Simulation summary

1. K2NaGaAs2 (Ibam), -2% biaxial strain in the (001) plane: PBEsol (remark: doubtful) total (electronic + ionic) dielectric constant 13